Simulation summary

Crystal & Symmetry & Method & ΘD (elastic) [K] \\
\hline
ordered Ta0.5Nb0.5Sb & Pmm2 & PBEsol & 303.1 \\